DFT-PBE predicts that Ti2PbBaO6 (I4mm) (remark: doubtful) has a hole conductivity effective mass (directional harmonic mean) of 1.550 m0.

DFT-PBE gives HfSr2GeO6 (Fm-3m) (remark: doubtful) a hole conductivity effective mass (directional harmonic mean) of 1.208 m0.

GLLB-SC gives HgMg5SSe5 (Cm) (remark: doubtful) a hole conductivity effective mass (directional harmonic mean) of 0.940 m0.

PBE+D3(BJ) predicts that SnPtS4 (P2/m) has a hole conductivity effective mass (directional harmonic mean) of 0.496 m0, an isotropic shear modulus μ (Hill approximation) of 30.33 GPa, an E_VRH of 74.41 GPa and a νH of 0.227.

DFT (LDA) gives a two-dimensional (2D) nanosheet of 1T-hafnium disulfide (P-3m1) (1-layer-thick film) a hole conductivity effective mass (directional harmonic mean) of 0.242 m0.

PBE+D3(BJ) gives AlGa3Te2SeS (P3m1) a hole conductivity effective mass (directional harmonic mean) of 0.349 m0 and a mixing enthalpy with respect to P3m1 Ga4Te2SeS and P3m1 Al4Te2SeS of 13.07 meV atom⁻¹.

DFT-PBE gives a two-dimensional (2D) nanosheet of alpha-germanium selenide (2 ML) (remark: doubtful) a hole conductivity effective mass (directional harmonic mean) of 0.214 m0.

DFT-r2SCAN predicts that InAlScYN4 (Pmm2) has a hole conductivity effective mass (directional harmonic mean) of 0.605 m0.

DFT-PBE predicts that Al2GaInO6 (Cm) (remark: doubtful) has a hole conductivity effective mass (directional harmonic mean) of 3.580 m0.

WC predicts that SnGeSi4 (Cm) (remark: doubtful: the gap is so narrow that the bands may be inverted) has a hole conductivity effective mass (directional harmonic mean) of 0.159 m0.

rev-vdW-DF2 predicts that Sc2Ge2S5 (P-3m1) has a hole conductivity effective mass (directional harmonic mean) of 0.555 m0.

PBE+D3 predicts that Au6AsPS6 (R3) has a hole conductivity effective mass (directional harmonic mean) of 0.960 m0.

DFT-PBE predicts that Ag3Na3K2Se4 (Cm) (remark: doubtful) has a hole conductivity effective mass (directional harmonic mean) of 0.844 m0.

DFT-PBEsol predicts that TaCu3SeS3 (R3m) has a hole conductivity effective mass (directional harmonic mean) of 0.686 m0, a mixing enthalpy with respect to P-43m Cu3TaS4 and P-43m Cu3TaSe4 of -3.135 meV atom⁻¹, an isotropic shear modulus μ (Hill approximation) of 26.97 GPa, an E_VRH of 67.14 GPa, a highest Gamma-point phonon wavenumber of the calculated cell of 411.6 1/cm and a νH of 0.245.

PW91 gives GaAl3B2P6 (Pm) a hole conductivity effective mass (directional harmonic mean) of 0.308 m0.

DFT-r2SCAN gives SnGe3S6Se2 (P1) (remark: doubtful) a hole conductivity effective mass (directional harmonic mean) of 0.729 m0.